First-principles data

When Sc at the Zr position (Sc_Zr) in Zr₄RhCo (I422) (1 in 16) is calculated with HSE06, the density of electronic states g(E) within roughly 0.4 eV on either side of the Fermi level is 0.792 states/eV per atom. We ran r²SCAN on neutral H at an interstitial site (Hᵢ) in VRuCoSi₃ (R3m) (24-atom cell) and found that its density of electronic states g(E) within roughly 0.4 eV on either side of the Fermi level is 0.492 states/eV per atom. We ran r²SCAN on In₂Ag₄BiSb (Amm2) and found that its density of electronic states g(E) within roughly 0.4 eV on either side of the Fermi level is 0.352 states/eV per atom. We ran MS2 on Nb₃Bi (Pm3̄n) and found that its density of electronic states g(E) within roughly 0.4 eV on either side of the Fermi level is 0.618 states/eV per atom.